Computed values

[rVV10] Ru2CoNi2 [C2/m] (remark: doubtful: it includes the strain energy of another functional's geometry): ΔH_mix relative to Ru₂Co₃ (R-3m) and Ru₂Ni₃ (R-3m) = 4.098 meV atom⁻¹